DFT results

Mo(110) surface with a 1/2 ML (2×1) oxygen overlayer in threefold sites, surface Mo atom (bonded to 2 O and 10 Mo, and to Cl of the adsorbate; 1.1 Å below the adsorbate-free surface's top heavy atom) beside reacted SiH2Cl2 (split into ClH2Si (on O) and Cl (on Mo)), surface coverage 0.89 nm⁻² | RPBE ΔSCF on r2SCAN+rVV10 geometries (remark: its lab check passed, but had no case like this; other products may be lower) | binding energy of the Mo 3d5/2 photoemission line (zero at the Fermi level, calibrated using one measured line): 228.26 eV | Mo 3d5/2 CLS relative to the substrate component: 0.37 eV
hydroxylated m-HfO2(-111) slab with 2.3 singly coordinated and 2.3 bridge-bonded OH groups per nm² of surface, Mo atom (in C10H24MoN3; bonded to 3 N, and to 2 O of the surface) of the adsorbed product of the step O-H* + Mo(NtBu)2(NMe2)2 → O-Mo(NtBu)2(NMe2)* + HNMe2, surface coverage 0.76 nm⁻² | HSE06 ΔSCF on r2SCAN+rVV10 geometries (remark: its lab check passed, but had no case like this; its calibration, in a metal, may not carry over; the product may have lower forms; functionals disagree widely; less sure for a transition metal in a compound) | molybdenum 3d5/2 ionisation energy referred to the adsorbate-free surface's vacuum level after calibration against a single measured line: 236.48 eV